NbB₂ (P6/mmm), one F atom captured by the Nb monovacancy by PBEsol on rescaled r2SCAN geometries (remark: not checked against measurements; the real crystal is probably full of vacancies, unlike this ideal one) => log₁₀(N_vac/N_host) for a trapped F fraction of 0.5 at T = 100 °C -49.7, log₁₀(N_vac/N_host) for a trapped F fraction of 0.5 at T = 400 °C -28.0, log₁₀(N_vac/N_host) for a trapped F fraction of 0.5 at T = 800 °C -17.9
amorphous Ta72C18N10, melt-quenched by DFT (PBEsol) (remark: a learned potential made the glass) => typical nearest-neighbour N–N separation 3.38 Å, typical N→C NN distance 2.99 Å, typical N→Ta NN distance 2.07 Å, typical nearest-neighbour C–C separation 3.14 Å, typical C→Ta NN distance 2.12 Å, typical nearest-neighbour Ta–Ta separation 2.76 Å